Computed values

Compound  System  Functional  Remark  Result
*HCOOH → *CHOH + *O over Ru(101̄5)  -  harmonic transition-state theory on RPBE//rev-vdW-DF2  -  200 °C forward rate constant, log10(k/s⁻¹) 3.7; 300 °C forward rate constant, log10(k/s⁻¹) 5.3; 400 °C forward rate constant, log10(k/s⁻¹) 6.4; log10(k_rev/s⁻¹) at 300 °C, per site at unit coverages -0.5; log10 of the reactive sticking probability at 300 °C -7.6
Mo(CH₃)Cl₃* → MoCl₃* + CH₃* on Mo(110)  -  harmonic transition-state theory on r2SCAN+rVV10//rev-vdW-DF2  the same calculation in rev-vdW-DF2 missed its lab check on barriers; a bond is so stretched that an adsorbate may be little more than its pieces; further bonds break past the saddle  200 °C forward rate constant, log10(k/s⁻¹) 11.5; 300 °C forward rate constant, log10(k/s⁻¹) 11.9; 400 °C forward rate constant, log10(k/s⁻¹) 12.1
bond-breaking step CHCHC* → CCHC* + hydrogen adatom on rhodium (111) with a preadsorbed CN density of 2.0 nm⁻²  in-plane cell area 1.01 nm²  harmonic transition-state theory on rev-vdW-DF2  this method missed its lab check on clean surfaces' barriers  200 °C forward rate constant, log10(k/s⁻¹) 5.6; 300 °C forward rate constant, log10(k/s⁻¹) 6.9; 400 °C forward rate constant, log10(k/s⁻¹) 7.9; log10(k_rev/s⁻¹) at 300 °C, per site at unit coverages 9.0